Simulation summary

Calculations on Sc2MnFeGe2 (Ibam) with r²SCAN yield a magnitude of e²qQ/h at the Mn site of 15.3 MHz, a highest-frequency Mn NQR line of 4.25 MHz, an iron electric field gradient (V$_{zz}$) of -3.48 ×10²¹ V/m², an EFG asymmetry parameter η at the Fe site of 0.37, a germanium electric field gradient (V$_{zz}$) of 2.02 ×10²¹ V/m² and an EFG asymmetry parameter η at the Ge site of 0.28.

With r2SCAN+rVV10, we obtain for CsBS$_{2}$ (R-3c) a magnitude of e²qQ/h at the B site of 2.30 MHz and a highest-frequency B NQR line of 1.18 MHz.

Calculations on FrYCuS$_{3}$ (Cmcm) with r2SCAN+rVV10 yield a magnitude of e²qQ/h at the Cu site of 33.5 MHz and a highest-frequency Cu NQR line of 16.8 MHz.

Calculations on C$_{14}$H$_{14}$Mn$_{2}$N$_{2}$O$_{16}$P$_{2}$ (P-1) with r2SCAN+rVV10 yield a magnitude of e²qQ/h at the Mn site of 19.1 MHz, a highest-frequency Mn NQR line of 5.38 MHz, a phosphorus electric field gradient (V$_{zz}$) of -2.54 ×10²¹ V/m² and an EFG asymmetry parameter η at the P site of 0.39.

With r²SCAN, we obtain for VPdPt$_{2}$ (P4/mmm) a magnitude of e²qQ/h at the Pd site of 54.9 MHz and a highest-frequency Pd NQR line of 16.5 MHz.

Calculations on NiPtAl (I4mm) with r²SCAN yield a magnitude of e²qQ/h at the Al site of 0.226 MHz and a highest-frequency Al NQR line of 0.068 MHz.

Calculations on CaMgCu$_{17}$ (R3m) with r²SCAN yield a magnitude of e²qQ/h at the Mg site of 2.11 MHz and a highest-frequency Mg NQR line of 0.633 MHz.

Calculations on HfCuGa (P6$_{3}$mc) with r²SCAN yield a magnitude of e²qQ/h at the Cu site of 2.75 MHz, a highest-frequency Cu NQR line of 1.37 MHz, a gallium electric field gradient (V$_{zz}$) of 5.60 ×10²¹ V/m², an EFG asymmetry parameter η at the Ga site of 0.00, a magnitude of e²qQ/h at the Ga site of 23.2 MHz and a highest-frequency Ga NQR line of 11.6 MHz.

Calculations on BaAg$_{3}$Ga (Fmm2) with r²SCAN yield a magnitude of e²qQ/h at the Ga site of 4.58 MHz and a highest-frequency Ga NQR line of 2.30 MHz.

With r²SCAN, we obtain for Nb$_{2}$Co$_{2}$InSb (I-42d) a magnitude of e²qQ/h at the Co site of 12.7 MHz, a highest-frequency Co NQR line of 2.57 MHz, an indium electric field gradient (V$_{zz}$) of -0.67 ×10²¹ V/m², an EFG asymmetry parameter η at the In site of 0.00, a magnitude of e²qQ/h at the In site of 12.6 MHz and a highest-frequency In NQR line of 2.10 MHz.

Calculations on HfZr$_{2}$Bi (I-4) with r²SCAN yield a magnitude of e²qQ/h at the Bi site of 155 MHz and a highest-frequency Bi NQR line of 25.8 MHz.

With r²SCAN, we obtain for La3Rh2PdIn3 (P-62m) a magnitude of e²qQ/h at the In site of 23.1 MHz and a highest-frequency In NQR line of 3.67 MHz.